## an isolated pair of neutral Al and Y atoms, lowest electronic state found, spin-unrestricted
scalar-relativistic r2SCAN results
N↑ − N↓ at 0.2 Å separation: 2
N↑ − N↓ at 0.25 Å separation: 2
N↑ − N↓ at 0.3 Å separation: 2
N↑ − N↓ at 0.35 Å separation: 2
N↑ − N↓ at 0.4 Å separation: 2
N↑ − N↓ at 0.45 Å separation: 2